DFT (r2SCAN) gives VFe4Ga (Cmmm) a theoretical band-gap energy of 0.00 eV.
DFT (r2SCAN) gives Y6CoCu5 (Immm) an electric field gradient Vzz at Co of 1.15 ×10²¹ V/m², a Co quadrupolar asymmetry parameter ηQ of 0.24, a magnitude of e²qQ/h at the Co site of 11.6 MHz and a frequency of the uppermost Co NQR line of 2.48 MHz.
r²SCAN+rVV10 gives Mn2CrS6 (C2/m) a plasma frequency ωp of 1.64 eV, a root-mean-square Fermi velocity of 2.52 ×10⁵ m/s, a product of electrical resistivity ρ and carrier mean free path λ of 49.2 ×10⁻¹⁶ Ω m², a min. plasma freq. of 1.17 eV, a largest intraband plasma frequency of 2.19 eV and a ρλ along the most favorable axis of 27.4 ×10⁻¹⁶ Ω m².
DFT (r2SCAN) predicts that MgRh2Ga4 (P4_2/mnm) has a PDOS(EF) of rhodium 4d orbitals per eV per atom of Rh of 0.36, a PDOS(EF) of gallium 4s orbitals per eV per atom of Ga of 0.057 and a PDOS(EF) of gallium 4p orbitals per eV per atom of Ga of 0.29.
r²SCAN+rVV10 predicts that NaTlOsCl6 (C2) has an Os–Cl nearest-neighbor distance of 2.33 angstrom, a Na–Cl nearest-neighbor distance of 2.73 angstrom and a Tl–Cl nearest-neighbor distance of 3.10 angstrom.
DFT (r2SCAN) predicts that Mg4PdAg (F-43m) has an avg. Bader charge (Mg) of 1.42 e, an avg. Bader charge (Pd) of -3.26 e and an avg. Bader charge (Ag) of -2.42 e.
DFT (r2SCAN) predicts that Ra2PtScO6 (Fm-3m) has an electronic density of states N(EF) with SO coupling of 0.56 per eV per atom.
r²SCAN+U gives NiPtO3 (R-3) a bandgap pressure coefficient αP of 10.1 meV/GPa, a theoretical slope of Eg versus the natural logarithm of volume of -2.02 eV, a theoretical volume deformation potential of the minimum direct band gap of -1.86 eV, a d ln M/d ln V of 0.03 and a bulk modulus of elasticity of 201 GPa.
DFT (r2SCAN) gives Cs7NaSi8 (Pa-3) a closest Si–Si contact distance of 2.39 angstrom, a Na–Si nearest-neighbor distance of 2.98 angstrom and a Cs–Si nearest-neighbor distance of 3.65 angstrom.
DFT (r2SCAN) gives CaYMgAg (P4mm) a real dielectric function ε1(633 nm) of -4.3 and an Im(ε) at 633 nm of 8.4.
DFT (r2SCAN) gives A15 Mo3Ge an avg. Bader charge (Mo) of 0.21 e and an avg. Bader charge (Ge) of -0.63 e.
r²SCAN+rVV10 gives LaTe2 (P4/nmm) a reflectance at 450 nm of 33 %, a reflectance at 550 nm of 26 %, a reflectance at 633 nm of 25 % and a reflectance at 650 nm of 24 %.
r²SCAN+rVV10 shifted to the HSE06 gap gives C19H17ClO2 (P-1) a refractive index at 589 nm in a direction 26° from the b axis of 1.67, a refractive index (589 nm, nearly ⊥ bc plane) of 1.80 and a refractive index (589 nm, 38° from c) of 1.92.
r²SCAN+U+rVV10 gives CsTlFe2I8 (P-3) an absolute local spin moment on Fe including SOC of 3.80 μB.
hybrid DFT (HSE06) gives C10H8N4S (P3221) a theoretical band-gap energy of 4.85 eV.
DFT (r2SCAN) gives CoGa4Al (I4/mcm) a theoretical band-gap energy of 0.00 eV.
DFT (r2SCAN) predicts that LaZrCu2 (P4/mmm) has a worst-axis ρ0λ of 14.0 ×10⁻¹⁶ Ω m² and a transport spin polarisation of -6 %.
r²SCAN+U gives Ag2FeNpO6 (C2/m) an E_f of -1.70 eV atom⁻¹.
DFT (r2SCAN) gives La2ZnSnO6 (R-3) an electron DOS effective mass of 0.56 m_0, an electron effective density of states (Nc) at 300 K of 1.1e+19 cm⁻³, an energy separation between the two lowest conduction bands of 0.66 eV, a hole effective mass mp* of 1.3 m_0, a density of states effective mass of holes of 7.3 m_0 and a valence-band effective DOS at 300 K of 4.9e+20 cm⁻³.
r²SCAN+rVV10 shifted to the HSE06 gap gives RbTlIBr (P4/mmm) a photon energy hν at the 1 per micron onset of direct absorption of 3.43 eV, a theoretical onset–gap separation (E_onset − E_gap) of 0.24 eV, a photon energy hν at the 10 per micron onset of direct absorption of 4.06 eV, an α_dir(589 nm) of 0.00 per μm and a maximum theoretical PV efficiency for a 0.5-micrometer-thick absorber (direct absorption only) of 1.7 %.
hybrid DFT (HSE06) gives NdTaO4 (P2/c) (remark: 4f levels left out) a theoretical band-gap energy of 5.59 eV.
DFT (r2SCAN) predicts that HfSbAs (P4/nmm) has a PDOS(EF) of hafnium 5d orbitals per eV per atom of Hf of 0.53, a PDOS(EF) of antimony 5s orbitals per eV per atom of Sb of 0.020, a PDOS(EF) of antimony 5p orbitals per eV per atom of Sb of 0.36, a PDOS(EF) of arsenic 4s orbitals per eV per atom of As of 0.064 and a PDOS(EF) of arsenic 4p orbitals per eV per atom of As of 0.24.
r²SCAN+rVV10 shifted to the HSE06 gap gives BiMnSe2Br (C2/m) a refractive index (589 nm, 26° from c) of 3.12, a n(589 nm) at 40° from the a axis of 3.63 and a refractive index at 589 nm in a direction 32° from the b axis of 3.68.
DFT (r2SCAN) predicts that CaPtIn4 (Cmcm) has an avg. Bader charge (Ca) of 1.39 e, an avg. Bader charge (Pt) of -1.52 e and an avg. Bader charge (In) of 0.03 e.